Computed values

BaZrPbO5 (C2/c), +1% biaxial strain in the (100) plane, other dimensions held | DFT (PBEsol) | electron effective mass: 0.36 electron masses
LaPtAl2 (Cmcm) | DFT (PBEsol) | density of states within about 0.2 eV of the Fermi level: 0.838 states/eV per atom
TlPbI3 (Pnma) | LAK | computed smallest direct gap: 2.976 eV; vs expt.: TlPbI3 (Cmcm): band gap 2.3 eV
calcium ferrite-type CaAl2O4, +3% biaxial strain in the (001) plane, other dimensions held | PET-OMat-S (machine-learned potential) | energy relative to the unstrained cell: 21.68 meV/atom | mean in-plane stress, positive in tension: 11.04 GPa